compound  case  functional  remark  stable charge state q at E_F = E_V (amorphous Al₂O₃) [e]  equilibrium charge state at E_F = E_C in a-Al₂O₃ [e]
interstitial-type H defect near the boundary of non-crystalline Al₂O₃ on non-crystalline SiO₂  4.7 Å deep in the amorphous SiO₂ measured from interface #1, number of bonds: 1 to O for charge +1 e, 1 to Si for charge -1 e  DFT-r2SCAN  one site in one model; shallow levels aren't counted; includes a wider rearrangement of the stack  1  -1